DFT results

[r2SCAN] monoclinic NbRh in #10 (remark: not checked against measurements; the lattice has imaginary phonons at 295 K in one or more functionals): ballistic conductance per area (across the (111) plane) = 1.03 ×10¹⁵ S/m², ballistic conductance per area (mean over all planes) = 0.965 ×10¹⁵ S/m²
[ωB97M-V//r2SCAN+rVV10] (110) surface of NiF2, reaction Ni* + F* + Al(CH3)3(g) → Ni(CH3)* + AlF(CH3)2(g) at a top Ni atom (originally bonded to 5 F), 1.20 nm² surface cell (remark: not checked against measurements): reaction energy of the ligand's uptake = 0.22 eV